DFT results

- Fe3Pd5 (space group Cmmm): r2SCAN crystallographic density D_x 10.30 g/cm^3, decomposition energy ΔE_d (compound minus competing phases) 17 meV atom⁻¹, cohesive energy per atom 4.44 eV atom⁻¹, DOS at the Fermi level 0.61 per eV per atom
- Rh3PbSn2 (space group P-62m, no. 189): r2SCAN crystallographic density D_x 10.47 g/cm^3, decomposition energy ΔE_d (compound minus competing phases) -26 meV atom⁻¹, cohesive energy per atom 4.68 eV atom⁻¹, DOS at the Fermi level 0.26 per eV per atom
- WSeS (space group P-3m1, no. 164): r2SCAN+D4 crystallographic density D_x 8.38 g/cm^3, decomposition energy ΔE_d (compound minus competing phases) 13 meV atom⁻¹
- MnBe2Al4 (space group Cmcm, no. 63): r2SCAN crystallographic density D_x 3.20 g/cm^3, decomposition energy ΔE_d (compound minus competing phases) 162 meV atom⁻¹, cohesive energy per atom 3.58 eV atom⁻¹, DOS at the Fermi level 0.30 per eV per atom
- AgMg2InTe4 (space group I-42m, no. 121): r2SCAN+rVV10 crystallographic density D_x 4.86 g/cm^3, decomposition energy ΔE_d (compound minus competing phases) 9 meV atom⁻¹, cohesive energy per atom 3.10 eV atom⁻¹
- AgGa2AsS2 (space group P-4m2, no. 115): r2SCAN crystallographic density D_x 4.86 g/cm^3, decomposition energy ΔE_d (compound minus competing phases) 39 meV atom⁻¹, cohesive energy per atom 3.42 eV atom⁻¹
- WMoO6 (space group P-1): r2SCAN+U crystallographic density D_x 5.79 g/cm^3, decomposition energy ΔE_d (compound minus competing phases) 9 meV atom⁻¹
- LiMg2Si4As7 (space group P21, no. 4): LDA crystallographic density D_x 3.75 g/cm^3
- TlBiNiMnO6 (space group P-1): r2SCAN+U crystallographic density D_x 9.15 g/cm^3, decomposition energy ΔE_d (compound minus competing phases) 21 meV atom⁻¹
- ordered Sn0.5Si0.5O2 (space group I41/amd, no. 141): r2SCAN crystallographic density D_x 5.52 g/cm^3, decomposition energy ΔE_d (compound minus competing phases) 147 meV atom⁻¹, cohesive energy per atom 5.51 eV atom⁻¹
- Zn2W3O8 (space group P63mc, no. 186): r2SCAN+U crystallographic density D_x 9.31 g/cm^3, decomposition energy ΔE_d (compound minus competing phases) 47 meV atom⁻¹
- GaAlSe3 (space group R3m): r2SCAN+rVV10 crystallographic density D_x 4.83 g/cm^3, decomposition energy ΔE_d (compound minus competing phases) 13 meV atom⁻¹, cohesive energy per atom 3.81 eV atom⁻¹